Sr2ZnGa (space group R3m) | PET-OMat-S (machine-learned potential) | cell volume per atom 34.8 Å^3/atom
C4H20B4I2N2O6 (space group P-1), at 3 GPa | r2SCAN+D3(BJ) | lattice parameter a 4.966 Å | b lattice parameter 8.494 Å | lattice parameter c 8.896 Å | D_calc 2.436 g/cm^3 | average nearest-neighbor distance 1.166 Å | mean bond length between the I site and its 3 nearest neighbours 2.502 Å
Cd2Zn4STe2Se3 (space group Cm) | HSE06 | lattice parameter a 21.85 Å | b lattice parameter 4.212 Å | lattice parameter c 7.283 Å | D_calc 5.310 g/cm^3 | average nearest-neighbor distance 2.498 Å | lattice angle β of the conventional cell 109.4 degrees
ZrCoGa2 (space group Cmcm) | vdW-DF2 | E_form -0.34 eV atom⁻¹